Calculations on the negatively charged NV center with three back tin atoms in cubic SiC strained by (0%, 0%, −2%) with r2SCAN hyperfine tensor yield a dipolar coupling b of ¹³C at C1 of 22.8 MHz.